HSE06 gives the Cl_O–F_O complex in sapphire (alumina) (charge -1, spin 1/2, about C1 symmetry, nucleus: Al with 1 F at 1.80 Å, 2 O at 1.87 to 1.94 Å and 1 Cl at 2.43 Å, part of the defect and with the most spin) (remark: this charge is never the stable one) a quadrupole coupling eQVzz/h of ²⁷Al of -8.02 MHz, a field-gradient asymmetry η of 0.67, a net spin on the atom (in its Voronoi cell) of 0.256 electrons, a net s spin on the atom (in its PAW sphere) of 0.003 electrons, a net p spin on the atom (in its PAW sphere) of 0.109 electrons and a net d spin on the atom (in its PAW sphere) of 0.023 electrons.
PBEsol on HSE06 geometries predicts that the Re_Al defect in w-aluminum nitride (charge +2, spin 1, about C3v symmetry, nucleus: Al with 4 N at 1.86 to 1.95 Å, 3.19 Å from the atom with the most spin, mean of 6 alike) has a quadrupole coupling eQVzz/h of ²⁷Al of 7.66 MHz and a net spin on the atom (in its Voronoi cell) of 0.012 electrons.